single gas-phase pair of neutral Ne and Ru atoms, lowest-energy state found, classical scattering from the repulsive branch, as a function of c.m. collision energy by scalar-relativistic ωB97M-V (remark: not checked against measurements) => momentum-transfer cross section (at 100 eV) 3.12 Å², momentum-transfer cross section (at 300 eV) 1.80 Å², momentum-transfer cross section (at 1000 eV) 0.915 Å², momentum-transfer cross section (at 3000 eV) 0.430 Å²